Computed values

Calculations on Pb$_2$TeSe$_6$ [C2/m] with DFT-HSE06 (remark: doubtful: it includes the strain energy of another functional's geometry) yield a formation energy of -0.09 eV/atom.

With r²SCAN+SOC, we obtain for Sn$_2$Ba [P6$_3$/mmc] a formation energy of -0.65 eV/atom.

Calculations on Rh$_5$Nb [Cmmm] with MS1 (remark: doubtful: it includes the strain energy of another functional's geometry) yield a formation energy of -0.38 eV/atom.

Calculations on Zn4SSe2Te [Cm] with DFT (LDA) (remark: doubtful: it includes the strain energy of another functional's geometry) yield a formation energy of -0.61 eV/atom.

With rVV10, we obtain for KSrSb [P4/nmm] a formation energy of -0.77 eV/atom.

With rev-vdW-DF2, we obtain for AgNi$_3$Fe$_2$ [P4/mmm] (remark: doubtful: it includes the strain energy of another functional's geometry) a formation energy of 0.07 eV/atom.

Calculations on Y$_6$AsPS$_4$ [C2/m] with DFT (LDA) (remark: doubtful: it includes the strain energy of another functional's geometry) yield a formation energy of -2.12 eV/atom.

With DFT-PBEsol, we obtain for Sn$_2$CdMg$_2$Te$_5$ [R3m] a formation energy of -0.38 eV/atom.

Calculations on AlAuSr$_2$ [R3m] with AM05 yield a formation energy of -0.42 eV/atom.

With DFT (LDA), we obtain for Ga$_2$Al$_2$SrBaO$_8$ [P$\bar{3}$] a formation energy of -3.00 eV/atom.

With PET-OMAD-S (machine-learned potential), we obtain for Cu2IrMg [P4/mmm] a formation energy of -0.09 eV/atom.

With WC, we obtain for MgPd3Cu2 [P-3m1] (remark: doubtful: it includes the strain energy of another functional's geometry) a formation energy of -0.37 eV/atom.

Calculations on Pb2Cd2SSe3 [Pm] with DFT-PBEsol yield a formation energy of -0.51 eV/atom.

With HSE06+D3(BJ), we obtain for Mo$_3$S$_3$Se$_2$Te [Cm] a formation energy of -0.83 eV/atom.

Calculations on AlPt$_2$Ni$_2$ [C2/m] with DFT-HSE06 yield a formation energy of -0.48 eV/atom.

Calculations on Zn3SeTe2 [P63mc] with DFT-r2SCAN yield a formation energy of -0.63 eV/atom.

Calculations on Sr4Se3S [Pm-3m] with PET-OMat-S (machine-learned potential) yield a formation energy of -2.08 eV/atom.

With DFT-r2SCAN, we obtain for Al$_3$InP$_2$SbAs [Cm] a formation energy of -0.48 eV/atom.

With TM, we obtain for wakefieldite (VYO$_4$) a formation energy of -3.09 eV/atom.

Calculations on AlGa$_4$ScSb$_6$ [P3m1] with PET-OMAD-S (machine-learned potential) yield a formation energy of -0.15 eV/atom.

With DFT-PBEsol, we obtain for CaZn2Se3 [P3m1] a formation energy of -0.94 eV/atom.

Calculations on ZnAu$_2$Pt [P4mm] with DFT-PBEsol yield a formation energy of -0.22 eV/atom.

Calculations on Al$_5$Ru$_3$ [P4mm] with DFT-HSE06 (remark: doubtful: it includes the strain energy of another functional's geometry) yield a formation energy of -0.36 eV/atom.

Calculations on InBPAs [Pmm2] with MS-PBEl yield a formation energy of 0.12 eV/atom.